Computed values

[DFT-HSE06] an N vacancy near the interface of SiO2 on GaN(1-100), 0.6 Å into the GaN from interface 2, at a site bonded to 3 Ga + 1 Si (remark: one site in one model; a metastable level; the defect moves or rebonds away from this site; this method missed its lab check): Fermi level position above the GaN VBM where the stable charge state changes between +1 and 0 = 3.18 eV, (+1/0) charge transition level below the CBM of GaN = 0.03 eV, +1/0 trap level above the valence band edge of amorphous SiO2 = 4.46 eV, trap depth below the conduction band of amorphous SiO2, +1/0 transition = 3.02 eV, Fermi level position above the GaN VBM where the stable charge state changes between 0 and -1 = 3.02 eV, (0/-1) charge transition level below the CBM of GaN = 0.19 eV
[DFT-r2SCAN] a Si dangling bond (backed by three N) near the interface of Si3N4 on the polar faces of GaN, 5.1 Å into the amorphous Si3N4 from interface 2, the N face, (000-1), of GaN against Si3N4 (remark: one site in one model; one charge is only metastable; the glass itself may hold the carrier; the same calculation in HSE06 missed its lab check): Fermi level position above the GaN VBM where the stable charge state changes between 0 and -1 = 2.40 eV
[DFT-HSE06] interstitial H near the pseudomorphic Al0.25Ga0.75N/GaN(0001) interface, 5.0 Å into the Al0.25Ga0.75N from interface 1, the Ga face, (0001), of GaN against Al0.25Ga0.75N, bonded to 1 N at charge +1, bonded to 1 Al + 2 Ga at charge -1 (remark: one site in one model; a metastable level; this method missed its lab check): Fermi level position above the GaN VBM where the stable charge state changes between 0 and -1 = 1.97 eV, (0/-1) charge transition level below the CBM of GaN = 1.24 eV, Fermi level position above the Al0.25Ga0.75N VBM where the stable charge state changes between 0 and -1 = 2.14 eV, (0/-1) charge transition level below the CBM of Al0.25Ga0.75N = 1.58 eV
[DFT-r2SCAN] near-interfacial oxygen vacancy in the Al2O3/GaN(0001) system, 3.1 Å into amorphous Al2O3 from interface 1 (Ga face, (0001), of GaN), site bonded to 3 Al (remark: one site in one model; a metastable level in HSE06; the same calculation in HSE06 missed its lab check): Fermi level position above the GaN VBM where the stable charge state changes between +1 and 0 = 1.97 eV